Simulation summary

MS-PBEl run on Hf-Nb-Mn compound HfNb₂Mn₃ (P4/mmm, no. 123) finished: formation energy = -0.19 eV per atom
PBEsol run on Fe-Pd compound Fe₇Pd (Im3̄m, no. 229) (remark: without LO-TO splitting) finished: highest zone-center phonon frequency = 322 cm⁻¹